Simulation summary

## dissociative electron ionisation of an isolated NH2Br molecule into NHBr⁺, atomic hydrogen and 2 outgoing electrons
B2GP-PLYP-D3(BJ)//ωB97X-D3(BJ) results
remark: not checked against measurements; a ground state's spin is unsure
0 K thermochemical limit for the reaction: 14.02 eV